Computed values

Task: estimate the PBEsol on HSE06 geometries result for a Mn-on-Sn substitution in rutile stannic oxide (charge +1, spin 2, about C2v symmetry, nucleus: Sn with 6 O at 2.06 to 2.09 Å, 3.16 Å from the atom with the most spin, mean of 2 alike) (remark: the isotropic part lacks core polarization).
Answer: ¹¹⁹Sn isotropic hyperfine parameter -103 MHz and anisotropic ¹¹⁹Sn hyperfine coupling constant b (A∥ = a + 2b) -2.80 MHz